Calculated properties

HfZrN2 in P3m1, #156 (using the ZrTiN2 cell parameters) was studied in LAK, where its theoretical band gap equals 0.00 eV. Within LDA (VWN), gold monosulfide in C2/m, #12 (remark: doubtful: it includes the strain energy of another functional's geometry) is found to have an energy difference ΔE with respect to the P21/c phase of -10.73 meV atom⁻¹. Within mBJ, scheelite SrWO4 in I41/a (+3% shear strain between [001] and [100]) (remark: doubtful) is found to have a hole eff. mass (directional harmonic avg.) of 3.123 m_0. Within PBEsol+D3, C12H8Br2AuN4 in P-1, #2 (remark: doubtful: the average over energy may be far from the value at the Fermi level itself, and can even change the other way) is found to have a DOS within ~0.4 eV of EF of 0.105 states/eV per atom. Ni2TiHfSi2 in Amm2, #38 ((001) biaxial strain, ε∥ = +3%, ε⊥ = 0) was studied in SevenNet-l3i5 (machine-learned potential) (remark: doubtful: it relaxed to a cell whose proportions differ from the given one's by over 8%), where its E_strain equals 27.42 meV atom⁻¹ and its direction-averaged in-plane stress σip (positive for tension) equals 9.555 GPa. stannite copper cadmium tin sulfide in I-42m, #121 (uniaxial [110] strain of +1%, laterally clamped) was studied in HSE06, where its theoretical direct band gap equals 1.205 eV, its E_strain equals 0.686 meV atom⁻¹ and its σ_uniaxial (tensile > 0) equals 1.133 GPa. In experiments on unstrained Cu2CdSnS4 (tetragonal, I-42m), the band gap is 1.38 eV. Within PBEsol, copper gallium telluride in I4/mcm, #140 is found to have a V/N of 22.4 Å3/atom. SnSi4O9 in C2, #5 (at a pressure of 6 GPa) was studied in r2SCAN, where its V/N equals 10.7 Å3/atom. Within r2SCAN+D3(BJ)-ATM, C16H4Cl4N4 in P-1, #2 (+0.5% biaxial strain parallel to (010)) (remark: doubtful) is found to have a hole eff. mass (directional harmonic avg.) of 1.273 m_0. Within rVV10, C3H9ClSn in P2_1/m, #11 (at a pressure of 2 GPa) (remark: doubtful) is found to have a hole eff. mass (directional harmonic avg.) of 2.136 m_0. NiTa2TiSi4 in Pmm2, #25 (at a pressure of 6 GPa) was studied in HSE06, where its V/N equals 14.0 Å3/atom. Ga2In2Au7 in C2/m, #12 (at a pressure of 15 GPa) was studied in PET-OMAD-S (machine-learned potential), where its V/N equals 16.6 Å3/atom. Ni7LiCu4 in Pmm2 was studied in PBEsol, where its unit cell dimension a equals 2.461 angstrom, its lattice parameter b equals 7.431 angstrom, its lattice parameter c equals 7.014 angstrom, its ρ equals 8.701 g cm⁻³ and its average nearest-neighbor distance ⟨dNN⟩ equals 2.435 angstrom. Mn2GeSe4 in I-42m, #121 (uniaxial [001] strain of -2.4%) was studied in PBEsol, where its unit cell dimension a equals 5.602 angstrom, its lattice parameter c equals 10.73 angstrom, its ρ equals 4.916 g cm⁻³, its average nearest-neighbor distance ⟨dNN⟩ equals 2.407 angstrom, its min. Ge–1NN distance equals 2.392 angstrom and its maximum distance from Ge to its first-shell neighbors equals 2.392 angstrom. When unstrained Mn2GeSe4 (orthorhombic) is measured, the density is 5.062 g/cm³ (X-ray density from lattice parameters). Nb12TiTa2 in I4/m, #87 (uniaxial [001] strain of -1.5%) was studied in PBEsol, where its theoretical band gap equals 0.00 eV. Ga2In2N3As in P3m1, #156 (uniaxial [0001] strain of +0.8%) was studied in r2SCAN, where its DOS within ~0.2 eV of EF equals 0.076 states/eV per atom, its E_strain equals 0.658 meV atom⁻¹ and its σ_uniaxial (tensile > 0) equals 1.506 GPa.